Simulation summary

At the MACE-MPA-0 (machine-learned potential) level, Bi1 Na4 Nb1 O12 Ta2 in No. 139 shows a Voigt–Reuss–Hill shear modulus of 89.51 GPa, a Young's modulus (Voigt–Reuss–Hill average) of 225.8 GPa and a maximum zone-centre vibrational frequency of the computational cell of 879.7 cm⁻¹.
At the DFT (LDA) level, a two-dimensional crystal of tin copper oxide (SnCuO$_{2}$) in No. 99 (1-layer slab) (remark: doubtful) shows an electron work function of 5.18 eV.
At the DFT-PBE level, the (0001) facet of alpha-Ga$_{2}$O$_{3}$ (4.5 Å thick) shows a ⟨d$_{NN}$⟩ of 1.845 Å, a geometric slab thickness excluding atomic radii of 2.822 Å and a shortest nearest-neighbor distance of 1.806 Å.
At the rVV10 level, a $\mathrm{As_{S}}$ center (site 4 of 9) in Hf3 S9 Se1 Zr2 in No. 8 (1 in every 18 substituted) shows a ΔE$_{sub}$ of 2.71 eV.
According to DFT-PBE, NbNO in C2/m has a mean bond length at the Nb site for 6-fold coordination of 2.076 Å.
According to DFT-PBEsol, hP12-WB$_{2}$ in No. 194 has a N(E) within ~0.4 eV of E$_{F}$ of 0.262 states/eV per atom.
At the DFT-PBE level, a $\mathrm{Ni_{Co}}$ center in cobalt antimonide (CoSb$_{3}$) in No. 204 (25% Ni-doped) shows a lattice parameter a of 9.147 Å, an average distance from the impurity site to the 6 nearest atoms of 2.579 Å and a ΔV/V (per-atom volumes) of 1.201 %.
According to PBE+D3(BJ), Ga8Se7S in P1 has a calculated largest energy gap near the Fermi level of 0.845 eV and a calculated HOMO-LUMO energy gap ΔE$_{HL}$ of 0.845 eV.
According to DFT-r2SCAN, K substituting for Rb in Rb in Im-3m (1 in 32) has a lattice parameter a of 5.732 Å, an average distance from the impurity site to the 8 nearest atoms of 4.897 Å and a ΔV/V (per-atom volumes) of -0.677 %.
According to DFT-PBEsol, a two-dimensional crystal of S1 Se5 Sn3 (remark: doubtful) has an EA of 5.19 eV.
According to rVV10, a two-dimensional crystal of ordered W$_{0.5}$Mo$_{0.5}$O$_{3}$ in No. 31 (number of layers: 2) has a ⟨d$_{NN}$⟩ of 1.791 Å, an out-of-plane distance between the outermost atoms of 13.60 Å and an average spacing between adjacent layers of 7.165 Å.
According to PET-OMat-S (machine-learned potential), a $\mathrm{H_{C}}$ center in C3 Ge1 Si4 in No. 215 (1 in every 12 substituted) has a ΔE$_{sub}$ of -0.88 eV.
At the DFT (LDA) level, a $\mathrm{Si_{Ge}}$ (q = 0) center (next to 1 Ge and 3 Si) in ordered Ge$_{0.75}$Si$_{0.25}$ in No. 186 (simulation box of 32 atoms) shows a calculated HOMO-LUMO energy gap ΔE$_{HL}$ of 0.135 eV and a calculated largest energy gap near the Fermi level of 0.291 eV.
According to DFT-PBEsol, a neutral Ga-on-Rh antisite (next to 3 Ga and 6 Th) in ThRhGa in P31m (27-atom cell) has a N(E) within ~0.4 eV of E$_{F}$ of 0.629 states/eV per atom.
According to DFT-PBE, barium platinum antimonide (BaPtSb) in No. 187 has an average volume per atom of 31.0 Å³ per atom.
According to DFT-PBEsol, chalcopyrite CuGaTe2 in I-42d (remark: doubtful: it includes the strain energy of another functional's geometry) has a ΔH$_{f}$ of -0.23 eV atom⁻¹. Experiment gives it a formation enthalpy of -168.2 kJ/mol.